Calculated properties

r²SCAN+D4 run on cubic TiIrBi (F-43m) finished: net moment = 0.0 μB per atom
DFT-r2SCAN run on cubic Na₂CdPb (F-43m) finished: net moment = 0.0 μB per atom
r²SCAN+rVV10 run on trigonal Hg₃O₂(TeO₃) (P3m1) finished: net moment = 0.0 μB per atom
DFT-HSE06 run on tetragonal AgInTe₂ (P-4m2) finished: net moment = 0.0 μB per atom
DFT-PBE run on tetragonal K₄Li₂Y₃H₁₀ (I4/mmm) finished: net moment = 0.0 μB per atom
DFT-r2SCAN run on trigonal TiVSe₂ (P-3m1) finished: net moment = 0.0 μB per atom
r²SCAN+rVV10 run on rhombohedral LuAgTe₂ (R-3m) finished: net moment = 0.0 μB per atom
r²SCANh run on tetragonal CuGaGeS₄ (I-4) finished: net moment = 0.0 μB per atom
DFT-r2SCAN run on hexagonal Zr₅AuSb₃ (P6₃/mcm) finished: net moment = 0.0 μB per atom
DFT-PBE run on cubic Rb₃BF₆ (Fm-3m) finished: net moment = 0.0 μB per atom
r²SCAN+U run on cubic Rb₂InCrF₆ (Fm-3m) finished: net moment = 0.0 μB per atom
r²SCAN+U run on BaEr2CoO5 (Immm) (remark: 4f moments left out) finished: net moment = 0.0 μB per atom
r²SCAN+rVV10 run on HfP2S2 (P-3m1) finished: net moment = 0.0 μB per atom
DFT-r2SCAN run on triclinic Fe₄As₃P₂S₃ (P1) finished: net moment = 0.0 μB per atom
r²SCAN+rVV10 run on tetragonal BaBeSi₂Te₆ (I4/mcm) finished: net moment = 0.0 μB per atom
DFT-r2SCAN run on hexagonal CaUF₆ (P-6m2) (remark: the magnetic order is undecided) finished: net moment = 0.2 μB per atom